1. AgHg2InS4 (space group I-42m), +1% uniaxial strain along [001]: DFT-r2SCAN atomic volume 25.4 A^3/atom
2. Re₄S₄Te₃Se (space group R3m): rev-vdW-DF2 atomic volume 21.1 A^3/atom
3. Ni-Ag-Zn compound Ni₂AgZn (space group P4/mmm): DFT (LDA) atomic volume 12.1 A^3/atom
4. CuAgHgSnSe₂Te₂ (space group C2), biaxial ε∥ = +1.6%, (010) plane: DFT-HSE06 atomic volume 29.6 A^3/atom
5. Ir₂SbAsTe₂ (space group Pm): rev-vdW-DF2 atomic volume 22.8 A^3/atom
6. Ti2PdAl3 (space group R-3m): MACE-MPA-0 (machine-learned potential) atomic volume 15.8 A^3/atom
7. Al₅N₂P₂Sb (space group R3m): DFT-r2SCAN atomic volume 17.3 A^3/atom
8. RbI₂ (rubidium iodide) (space group C2/m): vdW-DF2 atomic volume 52.0 A^3/atom